According to vdW-DF3-opt1, the (001) surface of Sc2RhGeSi in C2/m (8.4 Å film) has a DOS near E_F (about ±0.2 eV) of 0.532 states/eV per atom. According to PBEsol, Mn substituting for Cd in chalcopyrite CdSnP2 in I-42d (1 in 8) has a calculated widest band gap in the vicinity of the Fermi level of 0.231 eV and a calculated ε(lowest unoccupied) − ε(highest occupied) of 0.231 eV. Experiment gives undoped CdSnP2 (chalcopyrite, I-42d) a band gap of 1.17 eV (298 K, direct).